Simulation summary

cubic LuNiZn4 (F-43m)
functional: PBEsol
remark: without LO-TO splitting
highest optical phonon frequency at Γ: 316 cm^-1

hexagonal HfZr (P-6m2), +1% biaxial strain in the (0001) plane
functional: PBEsol
remark: without LO-TO splitting
highest optical phonon frequency at Γ: 136 cm^-1

tetragonal V2PdAg (P4/mmm)
functional: PBEsol
remark: without LO-TO splitting
highest optical phonon frequency at Γ: 243 cm^-1

rhombohedral TiBi2RuO6 (R3)
functional: MACE-MPA-0 (machine-learned potential)
remark: without LO-TO splitting
highest optical phonon frequency at Γ: 577 cm^-1

BaCdSeTe (R3m)
functional: PET-MAD-S 1.6 (machine-learned potential)
remark: without LO-TO splitting
highest optical phonon frequency at Γ: 139 cm^-1

tetragonal Be3Hg2S3Te2 (I-4m2)
functional: PET-MAD-S 1.6 (machine-learned potential)
remark: without LO-TO splitting
highest optical phonon frequency at Γ: 530 cm^-1

Al5PAs4 (Imm2)
functional: optB88-vdW
remark: without LO-TO splitting
highest optical phonon frequency at Γ: 415 cm^-1

Mo2TaV3C4 (P-3m1)
functional: PBEsol
remark: without LO-TO splitting
highest optical phonon frequency at Γ: 691 cm^-1

rhombohedral Au2CuSn4 (R-3m)
functional: PET-OMAD-S (machine-learned potential)
remark: without LO-TO splitting
highest optical phonon frequency at Γ: 205 cm^-1

hexagonal TaCoIr (P63/mmc)
functional: PBEsol
remark: without LO-TO splitting
highest optical phonon frequency at Γ: 246 cm^-1

Pt5InGe (P4/mmm)
functional: PBEsol
remark: without LO-TO splitting
highest optical phonon frequency at Γ: 245 cm^-1

Cu2SiS2Te (Imm2)
functional: PET-OMAD-S (machine-learned potential)
remark: without LO-TO splitting
highest optical phonon frequency at Γ: 502 cm^-1

WNi3AlGa (P4mm)
functional: PET-OMat-S (machine-learned potential)
remark: without LO-TO splitting
highest optical phonon frequency at Γ: 308 cm^-1

trigonal CoAg4Cu5 (P3m1)
functional: PET-OMat-S (machine-learned potential)
remark: without LO-TO splitting
highest optical phonon frequency at Γ: 244 cm^-1

Sn3ZrS3Se5 (Cm)
functional: MACE-MPA-0+D3(BJ) (machine-learned potential)
remark: without LO-TO splitting
highest optical phonon frequency at Γ: 304 cm^-1

trigonal Mg2NbO3 (P-3m1)
functional: PET-OMat-S (machine-learned potential)
remark: without LO-TO splitting
highest optical phonon frequency at Γ: 660 cm^-1